Simulation summary

## orthorhombic La2Ni4In5 [Fmmm, #69]
DFT-r2SCAN results
ΔEf: -0.31 eV/atom

## tetragonal Ta2Nb2Rh [I4/mmm, #139]
DFT-r2SCAN results
ΔEf: -0.25 eV/atom

## tetragonal CaZn11 [I41/amd, #141]
DFT-r2SCAN results
ΔEf: -0.20 eV/atom

## monoclinic Na3Sr2UTe6 [C2/m, #12]
r²SCAN+rVV10 results
ΔEf: -1.37 eV/atom

## rhombohedral Y4RhZn2Al [R-3m, #166]
DFT-r2SCAN results
ΔEf: -0.54 eV/atom

## Sm2NiSnO6 [P21/c]
r²SCAN+U results
ΔEf: -2.79 eV/atom

## monoclinic Ag2Br3 [C2/m, #12]
r²SCAN+rVV10 results
ΔEf: -0.37 eV/atom

## tetragonal Ti4VFe5 [P4/mmm, #123]
DFT-r2SCAN results
ΔEf: -0.19 eV/atom